First-principles data

[HISS] Ti4VPd3 (P4/mmm): calculated energy gap = 0.0 eV
[LDA] ScZnNiIn (F-43m): lowest zone-centre optic mode frequency (negative when imaginary) = 115.6 1/cm
[PET-OMat-S (machine-learned potential)] Ta2W2MoN5 (P3m1), uniaxial strain ε = +0.8% along [0001]: cell volume per atom = 11 Å3/atom
[LDA] In2PBi (I-42d): cell volume per atom = 30 Å3/atom
[r²SCAN] TiMo7 (P4/mmm), (001) biaxial strain, ε = -3%: lowest zone-centre optic mode frequency (negative when imaginary) = 158.1 1/cm
[r²SCAN] CuScS2 (I-42d), under +2.25% shear between [001] and [110]: ΔE vs. the undeformed cell = 0.693 meV per atom, τ_shear = 0.471 GPa
[TASK] Ca4SnN4 (P-1): calculated energy gap = 2.6 eV
[PET-OMAD-S (machine-learned potential)] Cd8S6SeTe (R3m), +2% uniaxial deformation along [0001], cell otherwise fixed: ΔE vs. the undeformed cell = 2.906 meV per atom, uniaxial stress (+ tensile, − compressive) = 1.757 GPa
[PBEsol+U+D3(BJ)] Mg2BiSbO6 (R-3): effective mass of electrons = 0.82 m_e
[PBEsol] Ti2NiAg (P4mm): formation enthalpy = -0.2 eV atom⁻¹
[HSE06+D3(BJ)] Cd3InAlS6 (R3m): calculated energy gap = 0.5 eV
[HSE06] Cs3KPb4O6 (R3): calculated energy gap = 2.6 eV
[HISS] Ti4O5 (I4/m): N(E) within ~0.2 eV of EF = 0.155 states/eV per atom
[r²SCAN] Nb2MoZn (P4/mmm), uniaxial strain ε = -0.75% along [110]: N(E) within ~0.2 eV of EF = 0.450 states/eV per atom, ΔE vs. the undeformed cell = 0.611 meV per atom, uniaxial stress (+ tensile, − compressive) = -1.645 GPa
[PET-OMat-S (machine-learned potential)] CaAuAl4Ge2 (R-3m): C44 = 30.71 GPa, isotropic Poisson ratio (VRH) = 0.312, longitudinal wave velocity of the polycrystalline aggregate = 4.711 km s⁻¹, vt (polycrystal) = 2.462 km s⁻¹, Debye temperature from elastic constants = 298.9 K
[r²SCAN] Mg3ZnGe2O8 (Cm) (remark: doubtful: the cell and its end members may not have kept one structure): energy of mixing ΔE_mix (reference states: Mg2GeO4 and Zn2GeO4, both in space group Cmc21) = 0.329 meV per atom